Compound & System & Functional & Remark & Ionization potential (IP) at the face with the higher vacuum level [eV] & Ionisation potential referenced to the lower of the two faces' vacuum levels [eV] & E$_{EA}$ on the high-vacuum-level side of the film [eV] & χ (surface with lower E$_{vac}$) [eV] & Calculated E$_{g}$ (counting any surface states) [eV] \\
\hline
freestanding (110)-oriented monoclinic Hf$_{0.5}$Zr$_{0.5}$O$_{2}$ (P21/c) thin film with a thickness of 8 cation layers & hafnium and zirconium occupying alternate planes, 3 HCl added to each face of the 38 Å² cell & r2SCAN+rVV10 & not checked against measurements; sensitive to the arrangement of H; the k-mesh can miss a band edge & 8.15 & 8.02 & 4.38 & 4.24 & 3.78 \\